- diffusion of the Ru self-interstitial along the coincidence interface of RuAl(110) with Ti(0001), matched at 10:18 surface cells, rotated by 5.3°, Ti strained by -2.2% and -4.2%: r2SCAN meta-GGA (remark: this method missed its lab check; an idealized interface) segregation energy from the same defect in bulk RuAl (negative if bound) -4.32 eV
- diffusion of the Ru self-interstitial along the Σ9 (221)[1-10] symmetric tilt grain boundary in CsCl-type RuAl: RPBE (remark: not checked against measurements) segregation energy from the same defect in bulk RuAl (negative if bound) -3.88 eV